First-principles data

crystal, symmetry, case, functional, remark, result
cubic GaMn2Re, "Fm-3m, No. 225", -, BEEF-vdW, -, "Poisson's ratio νH in the Hill approximation 0.312; longitudinal sound speed in the polycrystalline material 5.757 km s⁻¹; speed of sound (shear waves, polycrystal) 3.007 km s⁻¹; θD^el 430.9 K"
cubic perovskite NbBaO3, -, P = 2 GPa, r2SCAN, -, "Poisson's ratio νH in the Hill approximation 0.273; longitudinal sound speed in the polycrystalline material 7.000 km s⁻¹; speed of sound (shear waves, polycrystal) 3.909 km s⁻¹; θD^el 542.4 K"
spinel Al2CdO4, "Fd-3m, No. 227", P = 4 GPa, WC, -, "Poisson's ratio νH in the Hill approximation 0.354; longitudinal sound speed in the polycrystalline material 7.396 km s⁻¹; speed of sound (shear waves, polycrystal) 3.516 km s⁻¹; θD^el 538.8 K"
Y6Al2O, Fm-3m, -, r2SCAN, -, "Poisson's ratio νH in the Hill approximation 0.247; longitudinal sound speed in the polycrystalline material 5.092 km s⁻¹; speed of sound (shear waves, polycrystal) 2.952 km s⁻¹; θD^el 336.7 K"
orthorhombic NiIrCrTa, "Pmmm, No. 47", -, PBEsol, -, "Poisson's ratio νH in the Hill approximation 0.291; longitudinal sound speed in the polycrystalline material 5.478 km s⁻¹; speed of sound (shear waves, polycrystal) 2.973 km s⁻¹; θD^el 417.7 K"
cubic Zr3MgAs, "Pm-3m, No. 221", -, vdW-DF-cx, -, "Poisson's ratio νH in the Hill approximation 0.308; longitudinal sound speed in the polycrystalline material 5.425 km s⁻¹; speed of sound (shear waves, polycrystal) 2.859 km s⁻¹; θD^el 324.6 K"
cubic AlBaO3, "Pm-3m, No. 221", keeping the BaInO3 lattice, r2SCAN, -, "Poisson's ratio νH in the Hill approximation 0.245; longitudinal sound speed in the polycrystalline material 4.324 km s⁻¹; speed of sound (shear waves, polycrystal) 2.511 km s⁻¹; θD^el 335.9 K"
cubic ordered NaCd0.5Zn0.5F3, "Fm-3m, No. 225", -, optB88-vdW, -, "Poisson's ratio νH in the Hill approximation 0.395; longitudinal sound speed in the polycrystalline material 4.964 km s⁻¹; speed of sound (shear waves, polycrystal) 2.067 km s⁻¹; θD^el 282.5 K"
cubic CdPtVLi, "F-43m, No. 216", -, LDA, -, "Poisson's ratio νH in the Hill approximation 0.349; longitudinal sound speed in the polycrystalline material 4.591 km s⁻¹; speed of sound (shear waves, polycrystal) 2.211 km s⁻¹; θD^el 305.2 K"
Sr3MnFeO7, Cmcm, -, PBEsol, not the ground state, "Poisson's ratio νH in the Hill approximation 0.254; longitudinal sound speed in the polycrystalline material 6.577 km s⁻¹; speed of sound (shear waves, polycrystal) 3.775 km s⁻¹; θD^el 546.0 K"
cubic GaNi2S4, "Fd-3m, No. 227", -, r2SCAN, -, "Poisson's ratio νH in the Hill approximation 0.356; longitudinal sound speed in the polycrystalline material 5.739 km s⁻¹; speed of sound (shear waves, polycrystal) 2.712 km s⁻¹; θD^el 357.3 K"
cubic InRu2Nb, "Fm-3m, No. 225", -, vdW-DF-cx, -, "Poisson's ratio νH in the Hill approximation 0.301; longitudinal sound speed in the polycrystalline material 5.880 km s⁻¹; speed of sound (shear waves, polycrystal) 3.139 km s⁻¹; θD^el 415.3 K"
Nb6FeRu, Pm-3, -, PBEsol, -, "Poisson's ratio νH in the Hill approximation 0.342; longitudinal sound speed in the polycrystalline material 5.919 km s⁻¹; speed of sound (shear waves, polycrystal) 2.902 km s⁻¹; θD^el 383.7 K"
cubic WBaSe3, "Pm-3m, No. 221", -, r2SCAN, -, "Poisson's ratio νH in the Hill approximation 0.348; longitudinal sound speed in the polycrystalline material 4.079 km s⁻¹; speed of sound (shear waves, polycrystal) 1.967 km s⁻¹; θD^el 223.8 K"
zinc-blende Sn0.5Ge0.5, -, -, r2SCAN, -, "Poisson's ratio νH in the Hill approximation 0.230; empirical Vickers hardness estimate 5.461 GPa; longitudinal sound speed in the polycrystalline material 4.323 km s⁻¹; speed of sound (shear waves, polycrystal) 2.559 km s⁻¹; θD^el 275.4 K"
cubic MoKCs2Cl6, "Fm-3m, No. 225", -, HSE06, -, "Poisson's ratio νH in the Hill approximation 0.301; longitudinal sound speed in the polycrystalline material 3.072 km s⁻¹; speed of sound (shear waves, polycrystal) 1.640 km s⁻¹; θD^el 170.9 K"